Computed values

Sr3Ta6Si4O26 (P-62m), P on Si's site by r²SCAN with HSE06 band edges -> (+/0) charge transition level above the VBM 4.70 eV, donor ionization energy (+/0) 0.01 eV
BaZn(BO3)F (P-6, hexagonal), F vacancy by DD-RSH-CAM -> (+/−) charge transition level above the VBM 5.83 eV, (+/−) charge transition level below the CBM 1.92 eV
zinc blende cadmium telluride, Te vacancy next to Cl at the Te position by r2SCAN meta-GGA (remark: the host may rearrange around Cl_Te–v_Te(+1); the host may rearrange around Cl_Te–v_Te(-1)) -> (+/−) charge transition level above the VBM 1.08 eV
nordenskiöldine (CaSn(BO3)2), H interstitial by HSE06 hybrid DFT -> (+/−) charge transition level above the VBM 4.21 eV, (+/−) charge transition level below the CBM 1.67 eV